{"formula": "tetragonal BaVNiP2", "sg": "I-4m2", "case": "(110) in-plane biaxial strain of +1.6%", "xc": "optB88-vdW", "electronic density of states near the Fermi level (within about 0.2 eV) [states/eV per atom]": 0.436, "spin polarization near the Fermi level [%]": 53.80, "largest on-site spin moment [Bohr magnetons]": 0.973}
{"formula": "ScAlN2", "sg": "P4/mmm", "case": "+1.6% biaxial strain in the (001) plane, other dimensions held", "xc": "r2SCAN", "lowest ω_opt(Γ) (< 0 if imaginary) [cm^-1]": -45.27}
{"formula": "monoclinic BeZnCd4Te6", "sg": "Cm", "xc": "r2SCAN", "remark": "without LO-TO splitting", "highest-frequency Γ mode without LO–TO splitting [cm^-1]": 403}
{"formula": "Mg2SiSe4", "sg": "I-42m", "xc": "vdW-DF", "calculated bandgap energy [eV]": 2.51}